Computed values

| compound | space group | theory | result | expt. |
|---|---|---|---|---|
| tetragonal ClFeMoO4 | P4/nmm | r2SCAN+U | separation of the two highest valence bands in the VBM spin channel 0.00 eV | - |
| beta-Mg2P2O7 | C2/m | r2SCAN shifted to the HSE06 gap | zero-frequency electronic refractive index 1.61; high-frequency dielectric constant 2.58; optical constant n at 589 nm 1.62; optical birefringence (λ → ∞) 0.008; birefringence at 589 nm 0.009; Abbe number Vd 90 | Mg2P2O7 (monoclinic, P21/c): refractive index = 1.604 (at 589 nm) |
| orthorhombic Fe3Pt4V | Pmma | DFT (r2SCAN) | density of states at the Fermi energy including spin-orbit interaction 0.60 per eV per atom; binding energy per atom relative to free atoms (SOC included) 5.29 eV per atom | - |
| α-AlF3 | - | DFT (r2SCAN) | basal-plane hole effective mass 6.7 m₀; mh* along c 4.1 m₀ | - |